{"formula": "I1 O3", "sg": "P-1, No. 2", "case": "freestanding sheet, 2-layer", "xc": "PBE0@PBE", "computed smallest direct gap [eV]": 4.061}
{"formula": "Cd1 Mg1 Se2", "sg": "P3m1, No. 156", "case": "Sb incorporated on the Cd sublattice, 1 of 9 replaced", "xc": "LDA", "remark": "doubtful: the moment doesn't fit the electron count, so bands are partly filled on this k-mesh", "total spin moment ms of the cell [μB]": 0.750, "highest spin moment of any atom [μB]": 0.384}
{"formula": "Cd2 Hg1 S2 Se1", "sg": "P3m1, No. 156", "case": "(11-20) slab, film 8.4 angstroms in thickness", "xc": "PBEsol", "mean nearest-neighbour (NN) spacing [Å]": 2.495, "distance between the top and bottom atomic planes of the slab [Å]": 6.957, "minimum distance between any two atoms [Å]": 2.466}
{"formula": "GaAl4AsP4", "sg": "I-4", "xc": "PBE+D3(BJ)", "direction-averaged hole mass mh (harmonic mean) [m0]": 0.304}
{"formula": "Al2 Ga1 N4 Y1", "sg": "P3m1, No. 156", "case": "neutral O at an interstitial site, 32-atom supercell, elemental reference states", "xc": "revPBE", "remark": "doubtful: it includes the strain energy of another functional's geometry", "formation enthalpy [eV]": -0.3}
{"formula": "Cd2Zn2PbGeO8", "sg": "Pmm2", "xc": "PBE", "mean bond length at the Ge site for 6-fold coordination [Å]": 2.018}
{"formula": "O5 Ti4", "sg": "I4/m, No. 87", "case": "N incorporated on the O sublattice (5-fold site), 1 of 20 replaced", "xc": "LDA", "electronic density of states near the Fermi level (within about 0.4 eV) [states/eV per atom]": 0.412}
{"formula": "Cl2 Cr1 In1 O2", "sg": "Pmm2, No. 25", "case": "Zn incorporated on the Cr sublattice, 1 of 4 replaced", "xc": "rev-vdW-DF2", "substitution energy E_sub [eV]": 1.0}
{"formula": "millerite (nickel sulphide)", "sg": "R3m, No. 160", "xc": "LDA", "electronic density of states near the Fermi level (within about 0.2 eV) [states/eV per atom]": 0.451}
{"formula": "rock-salt ZrC", "sg": "Fm-3m", "case": "(001) surface, 11.8 Å film", "xc": "RPBE", "electron work function [eV]": 3.9, "measured": "ZrC (Fm-3m): work function 3.8 eV"}
{"formula": "Mo2C", "sg": "Pbcn", "case": "(010) surface, 12.1 Å film", "xc": "BLYP", "electron work function [eV]": 3.5, "measured": "Mo2C (phase not stated): work function 4.74 eV"}
{"formula": "C3 Ge1 Si4", "sg": "P-4m2, No. 115", "xc": "r2SCAN", "electronic density of states near the Fermi level (within about 0.4 eV) [states/eV per atom]": 0.138}